Calculated properties

compound  symmetry  system  functional  remark  result
thortveitite-type indium digermanate  -  neutral vacant In site, In-rich conditions  r²SCAN  -  formation energy E_f 9.8 eV
α-cuprous tetrachloroaluminate  -  vacant Cu site, at the allowed chemical potentials that minimize its formation energy  r2SCAN with HSE06 band edges  further charges may be stable  defect formation energy ΔH_D,q (q = 0, E_F = E_V) 0.29 eV; defect formation energy ΔH_D,q (q = -1, E_F = E_V) 1.56 eV
(110)-oriented stannite-type copper cobalt tin selenide surface  -  outermost layer CoSnSe₂, subsurface Se, from the bulk band edges  r²SCAN  -  ionization energy 5.2 eV
monoclinic hafnium(IV) oxide  -  Sr-Si pair (Sr_Hf–Si_Hf)  HSE06  the host may rearrange around Si_Hf–Sr_Hf(0); the host may rearrange around Sr_Hf(0)  binding energy (positive if bound) for neutral pair from neutral constituents 1.82 eV
BaPt2  Fd-3m  neutral Pt vacancy, Pt-rich  r²SCAN  -  formation energy E_f 1.6 eV
monoclinic BIT  -  antisite Bi on the Ti sublattice, Wyck. 2a, frac. coords. 0.83 0.25 0.49  r2SCAN with HSE06 band edges  -  transition level ε(+1/-1) measured from the VBM 1.76 eV; transition level ε(+1/-1) measured down from the CBM 2.08 eV
rhombohedral CdPdF₆  R-3, #148  Li dopant on a Cd site, at the allowed chemical potentials that minimize its formation energy  r2SCAN with HSE06 band edges  further charges may be stable  defect formation energy ΔH_D,q (q = 0, E_F = E_V) 1.52 eV; defect formation energy ΔH_D,q (q = -1, E_F = E_V) 2.88 eV
monoclinic Y₅Ga₃  C2/m, #12  neutral vacant Ga site, 8j site at (0.2, 0.3, 0.79), Ga-rich conditions  r²SCAN  -  formation energy E_f 2.2 eV
monoclinic NaPr₂IrO₆  P2₁/c, #14  -  r²SCAN  -  shortest Ir–O distance 1.94 Å; shortest Na–O distance 2.23 Å; shortest Pr–O distance 2.36 Å
2H-tungsten(IV) selenide  -  vacancy-Ta pair (Va_W–Ta_W)  HSE06  at or just beyond a band edge in HSE06  transition level ε(+1/0) measured from the VBM -0.04 eV; transition level ε(+1/0) measured down from the CBM 1.48 eV
cubic CdZn₃Te₄  P-43m, #215  vacant Zn site, at the allowed chemical potentials that minimize its formation energy  r2SCAN+rVV10 with HSE06 band edges  further charges may be stable  defect formation energy ΔH_D,q (q = +2, E_F = E_V) 2.21 eV; defect formation energy ΔH_D,q (q = -1, E_F = E_V) 1.98 eV; defect formation energy ΔH_D,q (q = -2, E_F = E_V) 2.57 eV
triclinic SrWON₂  P1, #1  Li dopant on a Sr site, Wyck. 1a, frac. coords. 0.74 0.77 0.75  r2SCAN with HSE06 band edges  -  transition level ε(0/-1) measured from the VBM 0.01 eV; transition level ε(0/-1) measured down from the CBM 1.40 eV
(001)-oriented tetragonal Ti₃Pt₄Bi₂Sb₂ surface  I-42m, #121  outermost layer half a layer of Pt, subsurface Sb, from the bulk band edges  HSE06  -  CBM depth below vacuum 3.6 eV
Sr3Ti2VO9  C2/m  (110) surface, ending in half a plane of O over SrTiO, from the bulk band edges  HSE06  -  ionization energy 6.5 eV
C30H28Co2N6O10  P-1  (10-1) surface, ending in H (out of CH2) over 3 H (out of C2H3O), C2H2 (out of C3H3), C, 2 N (out of CoHN2), 2 C (out of C2O), CO (out of CNO), 2 H, C (out of CH), H, H, O, H, CH, half a plane of H, CN (out of CNO), C2O, CoHN2, C, C3H2 (out of C3H3) and C2H3O, from the bulk band edges  r2SCAN+rVV10  -  ionization energy 4.3 eV
tetragonal Pr₂O₂Te (praseodymium oxytelluride)  I4/mmm, #139  O self-interstitial  r2SCAN with HSE06 band edges  further charges may be stable; 4f levels left out  transition level ε(0/-2) measured from the VBM 1.33 eV; transition level ε(0/-2) measured down from the CBM 1.03 eV
(010)-oriented monoclinic Sc₃MgIn₂ surface  C2/m, #12  outermost layer Sc₃MgIn₂, subsurface Sc₃MgIn₂  r²SCAN  -  vacuum work function 3.9 eV
(001)-oriented Ag₂NiGaF₇ weberite surface  -  outermost layer F, subsurface 2 F, from the bulk band edges  HSE06  -  CBM depth below vacuum 4.3 eV
Al₀.₆₃₃Ru₀.₃₆₇P  F-43m, #216  statistically disordered mixed crystal  r²SCAN  -  average nearest-neighbor distance d(Al–P) 2.37 Å; average nearest-neighbor distance d(Ru–P) 2.27 Å
tetragonal CdBeS₂  I-42d, #122  N dopant on a S site  HSE06  -  transition level ε(+2/+1) measured from the VBM 0.33 eV; transition level ε(+2/+1) measured down from the CBM 3.20 eV; transition level ε(+1/-1) measured from the VBM 0.70 eV; transition level ε(+1/-1) measured down from the CBM 2.82 eV
rhombohedral AlGeS  R-3m, #166  -  r2SCAN+rVV10  -  average volume per atom 22 Å³/atom
monoclinic GeTa₂O₆  Cc, #9  Ga dopant on a Ge site  DD-RSH-CAM  -  transition level ε(+1/0) measured from the VBM 2.10 eV; transition level ε(+1/0) measured down from the CBM 1.75 eV; transition level ε(0/-1) measured from the VBM 2.14 eV; transition level ε(0/-1) measured down from the CBM 1.71 eV
orthorhombic HfP₂S₆  Fdd2, #43  vacant P site, at the allowed chemical potentials that minimize its formation energy  r2SCAN+rVV10 with HSE06 band edges  -  defect formation energy E^f for a mid-gap Fermi level 2.18 eV
Zn3WN4  Pmn21  (110) surface, ending in Zn over N and Zn, from the bulk band edges  r²SCAN  -  CBM depth below vacuum 2.6 eV
suredaite (PbSnS₃)  -  (101)-oriented surface, outermost layer Pb, subsurface half a layer of S, S, PbS and Sn  r2SCAN+rVV10  -  depth of empty surface states below the conduction band minimum 0.29 eV; isotropic surface stress f (tensile positive) 0.3 N/m
(010)-oriented monoclinic NaMnF₄ surface  P2₁/c, #14  outermost layer F, subsurface F  r2SCAN+U  -  γ_surf 0.6 J/m^2
trigonal Sr₃Ga₃SbSi₂O₁₄  P321, #150  vacant Sr site  r2SCAN with HSE06 band edges  -  number of singly occupied orbitals in the +1 charge state 1; number of singly occupied orbitals in the 0 charge state 0.00; number of singly occupied orbitals in the -1 charge state 1; number of singly occupied orbitals in the -2 charge state 0.00
(201)-oriented tetragonal LiCa₂C₃H surface  P4/mbm, #127  outermost layer half a layer of H, subsurface C  r²SCAN  -  γ_surf 1.0 J/m^2
(100)-oriented monoclinic BaSn₂O₂(OH)₂ surface  P2₁/m, #11  outermost layer O, subsurface H  r2SCAN+rVV10  -  outward displacement of the outermost O atoms relative to the slab centre -0.16 Å
(110)-oriented tetragonal Ta₃Ga₂ surface  P4/mbm, #127  outermost layer half a layer of Ta₂Ga₂, subsurface Ga  r²SCAN  -  isotropic surface stress f (tensile positive) 3.0 N/m
(010)-oriented triclinic Ag₂CdZn₃Ga₂S₈ surface  P1, #1  outermost layer Zn₂S, subsurface S, from the bulk band edges  HSE06  -  ionization energy 6.7 eV
rhombohedral BiScO₃ (bismuth scandium oxide)  R3c, #161  F dopant on an O site  r2SCAN with HSE06 band edges  -  number of singly occupied orbitals in the +1 charge state 0.00; number of singly occupied orbitals in the 0 charge state 1; number of singly occupied orbitals in the -1 charge state 0.00